Calculated properties

When MoOCl3_ads → MoOCl2_ads + Cl_ads on silicon-terminated Mo5Si3(110) is calculated with rev-vdW-DF2 (remark: the barrier may be too low, as DFT didn't follow the whole path), the molybdenum-chlorine distance in the activated complex (bond being broken) is 3.33 Å, the imaginary frequency of the transition state (magnitude, rigid slab) is 59 cm^-1, the net Bader charge on the adsorbate in the activated complex is -1.81 e and the E_ZPE(TS) − E_ZPE(IS) is -0.01 eV.